DFT results

tetragonal Mg2NiH4 (I-42m, #121)
functional: r²SCAN
mass density: 2.68 g/cm^3
energy relative to competing phases: 41 meV per atom
cohesive energy: 2.74 eV per atom
observed: Mg2NiH4 (C2/c): density 2.685 g/cm³

orthorhombic Mg2VN3 (Pna21, #33)
functional: r²SCAN
mass density: 3.25 g/cm^3
energy relative to competing phases: 6 meV per atom
cohesive energy: 4.90 eV per atom

tetragonal CsCuIn2S4 (I-4m2, #119)
functional: r2SCAN+rVV10
mass density: 4.62 g/cm^3
energy relative to competing phases: 24 meV per atom
cohesive energy: 3.71 eV per atom

cubic BaPbAlTaO6 (F-43m, #216)
functional: r²SCAN
mass density: 8.70 g/cm^3
energy relative to competing phases: 39 meV per atom
cohesive energy: 6.21 eV per atom

NaMnBi (P63mc)
functional: r2SCAN+rVV10
mass density: 6.33 g/cm^3
cohesive energy: 2.58 eV per atom

HfGeSe (P4/nmm)
functional: r2SCAN+rVV10
mass density: 9.81 g/cm^3
energy relative to competing phases: -54 meV per atom
cohesive energy: 5.57 eV per atom
density of states at the Fermi level: 0.11 per eV per atom
observed: density 9.8 g/cm³ (tetragonal, X-ray density from lattice parameters)

orthorhombic Li2CuCoO4 (Imma, #74)
functional: r2SCAN+U
mass density: 5.05 g/cm^3
energy relative to competing phases: 16 meV per atom

tetragonal Ti2CuBe2 (P4/mbm, #127)
functional: r²SCAN
mass density: 4.75 g/cm^3
cohesive energy: 4.33 eV per atom
density of states at the Fermi level: 0.572 per eV per atom

CuTh2Te6 (Pm)
functional: r2SCAN+rVV10
mass density: 7.66 g/cm^3
energy relative to competing phases: -9 meV per atom
cohesive energy: 4.56 eV per atom
density of states at the Fermi level: 0.11 per eV per atom

rhombohedral CaTi4CN4 (R-3m, #166)
functional: r²SCAN
mass density: 4.80 g/cm^3
cohesive energy: 6.39 eV per atom
density of states at the Fermi level: 0.287 per eV per atom

tetragonal V2WOs2Si (P4/mmm, #123)
functional: PBEsol
mass density: 14.40 g/cm^3
density of states at the Fermi level: 0.53 per eV per atom

hexagonal Th3RuAl5 (P-62m, #189)
functional: PBEsol
mass density: 8.01 g/cm^3
density of states at the Fermi level: 0.66 per eV per atom

hexagonal La3AgGeO7 (P63, #173)
functional: r²SCAN
mass density: 6.70 g/cm^3
cohesive energy: 5.98 eV per atom

orthorhombic SrNiIn4 (Cmcm, #63)
functional: r²SCAN
mass density: 7.13 g/cm^3
energy relative to competing phases: 16 meV per atom
cohesive energy: 3.07 eV per atom
density of states at the Fermi level: 0.37 per eV per atom

K2NbVO6 (R3m)
functional: r²SCAN
mass density: 4.24 g/cm^3
energy relative to competing phases: 70 meV per atom
cohesive energy: 5.58 eV per atom

tetragonal Zr2Pd (I4/mcm, #140)
functional: r²SCAN
mass density: 7.93 g/cm^3
cohesive energy: 5.64 eV per atom
density of states at the Fermi level: 1.033 per eV per atom
observed: Zr2Pd (amorphous): density 7.85 g/cm³ (melt-spun metallic glass, nominal composition)